Calculated properties

H2 on O-terminated TiN(111), with 1 ML O in the next-layer N sites and 1/3 of the O atoms capped by H (adsorbed without dissociation, 1.08/nm²) was studied in r2SCAN+rVV10 (remark: an idealized termination), where its shortest nonbonded distance from adsorbate H to surface Ti equals 3.47 Å and its largest change in H-H bond length on adsorption equals 0.005 Å.